First-principles data

Cu2HgSiSeTe3 (Cc) by r²SCAN → cell volume per atom 27 Å3/atom
BeZnSi2As4 (P1) by HSE06 → cell volume per atom 20 Å3/atom
Ti3AsO2 (P-3m1), on the lattice of Ti3PO2 by r2SCAN+rVV10 → density of electronic states g(E) within roughly 0.2 eV on either side of the Fermi level 0.737 states/eV per atom
C28H14Br2N4 (P-1) by rVV10 → enthalpy of formation 0.0 eV per atom
ordered MnClBr0.5I0.5 (Cm), spins 120° spiral by rev-vdW-DF2 → average nearest-neighbour interatomic distance 2.633 Å
strontium trisulfide (Aea2), +1.2% biaxial strain in the (001) plane by PBEsol → cell volume per atom 24 Å3/atom
AlSiO3 (P-31m), -2% uniaxial strain along [1-100] by PBEsol → hole effective mass (harmonic mean over directions) 0.816 mₑ, strain energy 4.332 meV atom⁻¹, uniaxial stress σ (positive in tension) -6.484 GPa
CuAg3Si2Se6 (P1), at 6 GPa by sX-LDA → calculated min. direct gap 1.285 eV
Ag2N2C2SO (Pm) by LDA → calculated band gap 1.9 eV
CH6F6N3As (R-3m), at 6 GPa by HSE06+D3(BJ) → frequency of the lowest Γ-point optical mode (negative values denote imaginary frequencies) 88.50 cm-1
Mg2SnHg2Te5 (R3m) by OFR2 (remark: doubtful: it includes the strain energy of another functional's geometry) → enthalpy of formation -0.4 eV per atom
Cu6CoNi (P-6m2) by r²SCAN → reflectance (589 nm) 64.49 %, n(589 nm) 2.194, extinction coefficient at 589 nm 3.809, n(193 nm) 1.063, extinction coefficient at 193 nm 1.781